Calculated properties

Cd3CsKO4 (Cm) by r²SCAN -> static permittivity 11.2
Hf2Se6Zr (P-31m) by r²SCAN -> static permittivity 34.0
CsClF (I4/mmm) by HSE06 -> static permittivity 11.3
CaZrO3 (calcium zirconium trioxide) (R3c) by r²SCAN -> static permittivity 22.0; vs lab value: CaZrO3 (perovskite, Pnma): static permittivity 28 (ceramic)
Na6O5Zr (I4mm) by r²SCAN -> static permittivity 8.0
TlI3 (C2/m) by r²SCAN -> static permittivity 31.7
LaO6TaZr (P321) by r²SCAN -> static permittivity 24.7
BF5Mg (Cmc2_1) by r²SCAN+rVV10 -> static permittivity 3.6
CaCd2P2 (P-3m1) by r²SCAN -> static permittivity 20.2
Se4SnZr (Cmc2_1) by r²SCAN+rVV10 -> static permittivity 12.3
rock-salt PbTe (Fm-3m) by r²SCAN+rVV10 -> static permittivity 275.1; vs lab value: static permittivity 400
Ba2TiO4 (dibarium titanate) (Cmcm) by r²SCAN -> static permittivity 43.6
LiBeF3 (lithium trifluoroberyllate) (Ama2) by r²SCAN+rVV10 -> static permittivity 3.2
GeSi2O6 (P21/c) by r²SCAN -> static permittivity 4.9
AsAuRb2 (Cmcm) by r²SCAN+rVV10 -> static permittivity 10.6
Be2F6Zn (C2) by r²SCAN -> static permittivity 4.2